DFT results

formula; system; theory; remark; result
bare β-Si3N4 (0001) surface; "surface Si atom (bonded to 3 N, and to O of the adsorbate; 0.2 Å below the adsorbate-free surface's top heavy atom) beside intact adsorbed O2, surface coverage 0.67 nm⁻²"; PBEsol ΔSCF on r2SCAN+rVV10 geometries; "its lab check passed, but had no case like this; the surface is metastable, as it has a lower form; at best metastable, as a reacted form is lower"; "Si 2p3/2 XPS binding energy referred to the vacuum level of the surface before adsorption and calibrated to a single measured peak 106.44 eV; Si 2p3/2 binding energy shift relative to the substrate peak -0.28 eV"
4H-SiC (P63mc) with Te on 2.78% of the Si sites (1.3×10²¹ cm⁻³); periodic array of neutral dopants, site beside 4 C (quasi-cubic), at the undoped r2SCAN lattice, site symmetry m, no spin-orbit coupling; HSE06 on r2SCAN geometries; "not checked against measurements; another form is close in energy, and other methods may prefer it"; "relative conduction band velocity at EF assuming one electron per dopant (doped over undoped, with the dopant-array band-folding correction) 0.89; spectral weight of the unfolded conduction band at the level corresponding to one electron per dopant 78 %; relative Te weight in conduction-band states at the one-electron-per-dopant filling level 15 %; host CB weight on the substitution site before doping (at EF for one electron per dopant) 1.9 %"